DFT results

low-density a-InGaZnO<sub>4</sub> (ρ = 5.53 g/cm³), Zn atom (bonded to 4 O; 3.73 Å from the defect) at an O vacancy (charge +2; the missing O was bonded to 2 Ga and 3 Zn; nearest metals Zn at 2.1 Å, Ga at 2.2 Å, Zn at 2.4 Å, Zn at 2.4 Å and Ga at 2.8 Å) by DFT-r2SCAN (remark: such values missed their lab check; a learned potential made the glass; includes a lasting rearrangement of the glass; the sign means little, as η is near 1) => C_Q(⁶⁷Zn) 17.1 MHz, EFG asymmetry parameter η 0.97